| Compound | Method | Remark | log10 k_∞ at 100 °C (upper limit, k_∞ in cm³ molecule⁻¹ s⁻¹) | log10 k_∞ at 200 °C (upper limit, k_∞ in cm³ molecule⁻¹ s⁻¹) | log10 k_∞ at 300 °C (upper limit, k_∞ in cm³ molecule⁻¹ s⁻¹) | log10 k_∞ at 400 °C (upper limit, k_∞ in cm³ molecule⁻¹ s⁻¹) |
|---|---|---|---|---|---|---|
| reaction of Ga(OH)2F with H2O to form Ga(OH)3 and HF in the gas phase | collision-limit rate theory on PBE0-D3(BJ)//ωB97X-D3(BJ) | the same calculation in ωB97M-V missed its lab check on rates; no saddle was found, and the real rate may be far lower | -13.5 | -12.7 | -12.1 | -11.7 |
| reaction of TiH3F with H2 to form TiH4 and HF in the gas phase | collision-limit rate theory on CCSD(T)//ωB97X-D3(BJ) | the same calculation in ωB97M-V missed its lab check on rates; no saddle was found, and the real rate may be far lower | -41.5 | -34.6 | -30.0 | -26.8 |